## Lu2V2O7 [P1]
r2SCAN+U results
mean on site force constant (Lu): 239 N/m
mean on site force constant (V): 525 N/m
mean on site force constant (O): 204 N/m